{"formula": "MgCd3O4", "sg": "P3m1", "xc": "DFT-LDA", "cell parameter a [Å]": 3.464, "c [Å]": 11.32, "crystallographic density D_x [g/cm^3]": 6.006, "⟨d_NN⟩ [Å]": 2.086, "shortest Cd nearest-neighbour distance [Å]": 2.151, "maximum distance from Cd to its first-shell neighbors [Å]": 2.181}
{"formula": "HfZrGe2O8", "sg": "P422", "case": "-2.4% biaxial strain in the (001) plane", "xc": "GGA-PBEsol", "cell parameter a [Å]": 4.975, "c [Å]": 4.763, "crystallographic density D_x [g/cm^3]": 7.647, "⟨d_NN⟩ [Å]": 1.849, "shortest Ge nearest-neighbour distance [Å]": 1.787, "maximum distance from Ge to its first-shell neighbors [Å]": 1.787}
{"formula": "TaVSe5", "sg": "I4mm", "case": "at 4.5 GPa", "xc": "GGA-PBE", "cell parameter a [Å]": 6.671, "c [Å]": 10.46, "crystallographic density D_x [g/cm^3]": 4.469, "⟨d_NN⟩ [Å]": 2.296, "shortest V nearest-neighbour distance [Å]": 2.215, "maximum distance from V to its first-shell neighbors [Å]": 2.331}
{"formula": "PbSn2O3", "sg": "P4/nmm", "case": "+0.75% uniaxial strain along [001]", "xc": "rev-vdW-DF2", "cell parameter a [Å]": 3.896, "c [Å]": 14.98, "crystallographic density D_x [g/cm^3]": 7.194, "⟨d_NN⟩ [Å]": 2.267, "shortest O nearest-neighbour distance [Å]": 2.257, "maximum distance from O to its first-shell neighbors [Å]": 2.314}
{"formula": "GeSiCSn", "sg": "Pmn21", "case": "+2% uniaxial strain along [001]", "xc": "GGA-PBEsol", "cell parameter a [Å]": 3.708, "lattice constant b [Å]": 7.353, "c [Å]": 5.377, "crystallographic density D_x [g/cm^3]": 5.242, "⟨d_NN⟩ [Å]": 2.085, "shortest C nearest-neighbour distance [Å]": 1.882}
{"formula": "Na3Cl2Br", "sg": "I4/mmm", "case": "+1% biaxial strain in the (110) plane", "xc": "GGA-PBEsol", "cell parameter a [Å]": 4.055, "c [Å]": 17.27, "crystallographic density D_x [g/cm^3]": 2.571, "⟨d_NN⟩ [Å]": 2.806, "shortest Br nearest-neighbour distance [Å]": 2.847, "maximum distance from Br to its first-shell neighbors [Å]": 2.954}
{"formula": "Pt3NiSi4", "sg": "Pm", "case": "-1% biaxial strain in the (001) plane", "xc": "GGA-PBE", "cell parameter a [Å]": 5.448, "lattice constant b [Å]": 3.535, "c [Å]": 6.004, "crystallographic density D_x [g/cm^3]": 10.86, "⟨d_NN⟩ [Å]": 2.388, "shortest Ni nearest-neighbour distance [Å]": 2.361}
{"formula": "MgPb", "sg": "Pmma", "case": "+1% uniaxial strain along [010]", "xc": "GGA-PBEsol", "cell parameter a [Å]": 5.326, "lattice constant b [Å]": 3.575, "c [Å]": 5.324, "crystallographic density D_x [g/cm^3]": 7.586, "⟨d_NN⟩ [Å]": 3.203, "shortest Mg nearest-neighbour distance [Å]": 3.203}
{"formula": "Al2NP", "sg": "P-6m2", "xc": "rVV10", "cell parameter a [Å]": 3.624, "c [Å]": 7.466, "crystallographic density D_x [g/cm^3]": 1.935, "⟨d_NN⟩ [Å]": 2.092}
{"formula": "K2FeCoSe4", "sg": "C2", "case": "+2.4% biaxial strain in the (001) plane", "xc": "GGA-PBE", "cell parameter a [Å]": 7.467, "lattice constant b [Å]": 12.05, "c [Å]": 5.507, "crystallographic density D_x [g/cm^3]": 3.700, "⟨d_NN⟩ [Å]": 2.602, "shortest Se nearest-neighbour distance [Å]": 2.325}
{"formula": "yttrium niobate (YNbO4)", "sg": "P-4m2", "measured": "YNbO4 (C2/c): density 5.52 g/cm³", "xc": "r2SCAN meta-GGA", "cell parameter a [Å]": 3.571, "c [Å]": 5.395, "crystallographic density D_x [g/cm^3]": 5.934, "⟨d_NN⟩ [Å]": 2.093}
{"formula": "ScCd3", "sg": "Fm-3m", "case": "at 3 GPa", "xc": "r2SCAN meta-GGA", "cell parameter a [Å]": 6.853, "crystallographic density D_x [g/cm^3]": 7.888, "⟨d_NN⟩ [Å]": 2.967, "average distance from the Sc site to its 8 nearest neighbors [Å]": 2.967}